NaLi3NpO5 [Cm] by DFT-PBEsol -> longitudinal sound speed in the polycrystalline material 4.526 km/s, polycrystalline shear wave velocity 2.607 km/s, θ_D^el 392.0 K